Formula; Space group; Case; Theory; Result
Mg₄RhNi; I422, #97; -; hybrid DFT (HSE06); DOS near EF (about ±0.4 eV) 0.325 states/eV per atom
Sr₃Pd₄Sn₇; P1̄, #2; Pd-site Au (5-fold site), 1-in-8 replacement; WC; DOS near EF (about ±0.4 eV) 0.448 states/eV per atom
V3Mo3B4; C2; -; hybrid DFT (HSE06); DOS near EF (about ±0.4 eV) 0.328 states/eV per atom
CaAuZn2Ga; Fmm2; -; vdW-DF3-opt1; DOS near EF (about ±0.4 eV) 0.447 states/eV per atom
Ti2Ni; Fd-3m; Sc substituting for Ti (6-fold site), 1 in 16; HISS; DOS near EF (about ±0.4 eV) 0.485 states/eV per atom
Sr₃GaO; Pm3̄m, #221; neutral Ga vacancy, simulation box of 40 atoms; hybrid DFT (HSE06); DOS near EF (about ±0.4 eV) 0.456 states/eV per atom
Sr₂Cu₃O₅; Cmmm, #65; Cu-site Li (site 1 of 2), 1-in-12 replacement; GAM; DOS near EF (about ±0.4 eV) 0.262 states/eV per atom
HfZr₃Sb₂P₂; Cm, #8; -; HISS; DOS near EF (about ±0.4 eV) 0.229 states/eV per atom
Ca₈Zn₆CdIn; Cmmm, #65; -; WC; DOS near EF (about ±0.4 eV) 0.630 states/eV per atom
Y₄Co₄Ga; C2/m, #12; neutral Co vacancy (10-fold site), simulation box of 27 atoms; DFT (r2SCAN); DOS near EF (about ±0.4 eV) 0.936 states/eV per atom
RuRh₂Pt; I4/mmm, #139; -; HISS; DOS near EF (about ±0.4 eV) 0.773 states/eV per atom
Hf3ZrRu4; Pmmm; neutral Hf vacancy (site 2 of 2), 32-atom cell; rev-vdW-DF2; DOS near EF (about ±0.4 eV) 0.318 states/eV per atom
Mg₂RuGa₃; R3̄m, #166; Ga-site Zn, 1-in-12 replacement; DFT (LDA); DOS near EF (about ±0.4 eV) 0.396 states/eV per atom
ScPdIn₂; C2/m, #12; In-site Pb (12-fold site), 1-in-16 replacement; DFT (PBEsol); DOS near EF (about ±0.4 eV) 0.567 states/eV per atom
MoVSe₂Te₂; P6̄m2, #187; -; MVS; "DOS near EF (about ±0.4 eV) 0.427 states/eV per atom; degree of spin polarisation around EF 6.03 %; largest single-site spin moment (m_max) 1.167 Bohr magnetons"
CaPt₄Al₆; P6̄m2, #187; -; hybrid DFT (HSE06); DOS near EF (about ±0.4 eV) 0.315 states/eV per atom
GdH3; P-3c1; neutral H vacancy (5-fold site), 24-atom cell; DFT (PBEsol); "DOS near EF (about ±0.4 eV) 0.246 states/eV per atom; total spin magnetic moment of the cell 42.63 Bohr magnetons; largest single-site spin moment (m_max) 6.859 Bohr magnetons"
strontium triarsenide (SrAs₃); C2/m, #12; -; DFT (r2SCAN); DOS near EF (about ±0.4 eV) 0.085 states/eV per atom
Mg3Pd4In2; P-3m1; neutral In vacancy, 36-atom cell; DFT (PBEsol); DOS near EF (about ±0.4 eV) 0.362 states/eV per atom
CrSb3S8; R-3m; -; vdW-DF-C09; "DOS near EF (about ±0.4 eV) 0.298 states/eV per atom; degree of spin polarisation around EF -9.79 %; largest single-site spin moment (m_max) 2.155 Bohr magnetons"
Ba₂Zn₄AlSn₃; P4̄m2, #115; neutral Sn vacancy (4-fold site), simulation box of 30 atoms; hybrid DFT (HSE06); DOS near EF (about ±0.4 eV) 0.276 states/eV per atom
Y₂Pd₆Si; R3̄m, #166; -; AM05; DOS near EF (about ±0.4 eV) 0.378 states/eV per atom
Pt₇Cu; Fm3̄m, #225; Pt-site Sn (next to 2 Cu and 10 Pt), 1-in-28 replacement; SOGGA; DOS near EF (about ±0.4 eV) 1.092 states/eV per atom
Pt₅Al₃; Pbam, #55; -; DFT (LDA); DOS near EF (about ±0.4 eV) 0.293 states/eV per atom